Compound	Theory	q_ads (Bader) [e]	Work function change upon adsorption at one adsorbate per 0.93 nm² [eV]	Maximum harmonic vibrational wavenumber of the adsorbate [cm^-1]
CHCCH on Ru(10-11)	rev-vdW-DF2	-0.79	-0.43	2997